Calculated properties

| formula | symmetry | case | theory | remark | formation energy [eV/atom] | expt. |
|---|---|---|---|---|---|---|
| Ti3VC2P2 | P-6m2 | P-6m2 order with 20% unlike pairs | DFT (r2SCAN) | - | -1.1 | - |
| TlInCuCl2Br2 | Cmmm | - | SG4 | doubtful: it includes the strain energy of another functional's geometry | -0.6 | - |
| Sc2BiS | R-3m | - | MACE-MPA-0 (machine-learned potential) | - | -1.2 | - |
| Mo3Ta5 | P4/mmm | - | DFT-LDA | - | -0.2 | - |
| Mg2AuAlTe4 | I-42m | - | hybrid DFT (HSE06) | - | -0.7 | - |
| copper(II) sulfide | P6_3mc | - | PET-MAD-S 1.6 (machine-learned potential) | - | -0.3 | CuS (P63/mmc): formation enthalpy -53.1 kJ/mol (298 K) |
| YAlTa2O8 | P2 | - | r2SCAN+rVV10 | doubtful: it includes the strain energy of another functional's geometry | -3.4 | - |
| Sr3MnFeO7 | Cmcm | - | r2SCAN+rVV10 | not the ground state; doubtful: it includes the strain energy of another functional's geometry | -2.6 | - |